## Au3CsK2Sb2 [R-3m]
r2SCAN meta-GGA results
a-axis length: 6.422 Å
unit cell dimension c: 21.81 Å

## (100)-oriented MnPdSi2Y surface [I-4m2], 4.0 Å thick film
r2SCAN meta-GGA results
surface formation energy: 1.43 J/m^2

## PdGa4Al [I4/mcm], neutral Ga-on-Al antisite, 24-atom cell, from the pure elements
PET-OMAD-S (machine-learned potential) results
formation energy: 0.16 eV

## (100)-oriented P2W surface [Cmc21], 4.7 Å thick film
GAM results
remark: doubtful: it includes the strain energy of another functional's geometry
surface formation energy: 2.22 J/m^2

## (110)-oriented Ag5Ti2 surface [I4/mmm], 8.2 Å thick film
DFT (PBEsol) results
work function: 4.17 eV

## rhombohedral AlLaO3, lead at the aluminum position (Pb_Al), 25% Pb doping
r²SCAN+rVV10 results
net magnetic moment of the simulation cell (spin only): 1 μB
max. atomic spin moment m_s: 0.279 μB

## (010)-oriented S5Sc6Si surface [C2/m], 5.5 Å thick film
DFT (PBEsol) results
surface formation energy: 1.17 J/m^2

## MgVO2 [C2/m], Sr substituting for Mg, 1 in 8
HSE06 hybrid DFT results
calculated widest gap in the density of states around E_F: 2.520 eV
calculated highest occupied to lowest unoccupied eigenvalue gap: 2.520 eV
net magnetic moment of the simulation cell (spin only): 0.000 μB
max. atomic spin moment m_s: 2.586 μB

## ordered Sn0.0625Ge0.875Si0.0625 [P3m1]
PET-OMAD-S (machine-learned potential) results
heat of formation: 0.02 eV per atom

## VNi3, (10-10) film, about 8 Å thick, with Cu for the outermost Ni
BEEF-vdW results
mean density of states in a window of roughly ±0.2 eV centred on E_F: 0.799 states/eV per atom

## HfPd6Sc [P4/mmm], copper at the palladium position (Cu_Pd) (next to 8 Pd and 4 Sc), substituted fraction x = 1/24
HSE06 hybrid DFT results
remark: doubtful: it includes the strain energy of another functional's geometry
substitution energy E_sub: 0.75 eV

## MgCd2HgSe4 [I-42m]
DFT-LDA results
V/N: 27.2 A^3/atom

## AlInLa2Pd4 [P-3m1]
HSE06 hybrid DFT results
calculated band gap: 0.00 eV

## Mn3Al3Si2Ge [Fmm2]
DFT-LDA results
remark: doubtful
electron band mass: 0.98 m₀

## (100)-oriented Nb5Ni surface [Cmmm], 9.1 Å thick film
HSE06 hybrid DFT results
work function: 4.35 eV

## gamma′-GaSe, freestanding sheet, number of layers: 3
PBEsol+D3 results
energy of cleavage: 0.34 J/m^2